Simulation summary

## (001)-oriented rutile vanadium(IV) oxide surface, 5.6 Å film
GGA-PBEsol results
average nearest-neighbor distance: 1.775 Å
film thickness t from the outermost nuclear positions: 4.410 Å
shortest interatomic distance d<sub>min</sub>: 1.742 Å

## PdNi [C2/m], (001) surface, 17.3 Å film
GGA-PBEsol results
workfunction: 5.00 eV

## Hf<sub>2</sub>CH [R-3m], substitutional nitrogen impurity at the carbon site, 1 in 7
GGA-PBE results
average DOS within approximately ±0.4 eV of the Fermi level: 0.437 states/eV per atom

## (11-20)-oriented AlInNSb surface [P3m1], 3.9 Å film
GGA-PBE results
electron affinity (EA): 3.29 eV

## rock salt magnesium monoxide
PW91 results
longitudinal acoustic velocity (polycrystalline average): 9.433 km/s
S-wave velocity of the polycrystalline material: 5.842 km/s
elastic Debye temperature θ<sub>D</sub>: 903.0 K
experimental value: longitudinal speed of sound 9.707 km/s (rock salt, 300 K, Hill average from single-crystal constants, ultrasonic pulse), transverse speed of sound 6.051 km/s (rock salt, 298 K, Hill average from single-crystal constants, ultrasonic pulse), Debye temperature 950 K (cubic, single crystal)

## CdSiN<sub>2</sub> [R3m], substitutional sulfur impurity at the nitrogen site (4-fold site), 1 in 14
PBE+D3 results
calculated highest occupied to lowest unoccupied eigenvalue gap: 0.000 eV

## akimotoite (MgSiO3) [R-3]
AM05 results
calculated lowest direct band-gap energy E<sub>dir</sub>: 5.852 eV
experimental value: MgSiO3 (enstatite, Pbca): band gap 8.8 eV (300 K, normal-incidence specular reflectance)

## Ca2SnGe2 [P4/mbm], neutral Ca vacancy, 30-atom cell
GGA-PBEsol results
average DOS within approximately ±0.4 eV of the Fermi level: 0.452 states/eV per atom

## Co<sub>3</sub>Fe, film with its surfaces parallel to the (001) planes, about 8 Å thick ({111} on the underlying cubic axes), with Cu for the outermost Fe
vdW-DF-cx results
workfunction: 4.90 eV

## pyrite-type SiP2 [Pa-3]
PET-OMat-S (machine-learned potential) results
enthalpy of formation: -0.13 eV/atom

## boron monophosphide (BP) [I-4m2], substitutional arsenic impurity at the phosphorus site, under +1.6% of biaxial strain in the (001) plane, 1 in 16
SevenNet-l3i5+D3(BJ) (machine-learned potential) results
substitution energy: 0.76 eV

## (010)-oriented W<sub>2</sub>Nb surface [Fmmm], 11.4 Å film
PBE+SOC results
workfunction: 4.67 eV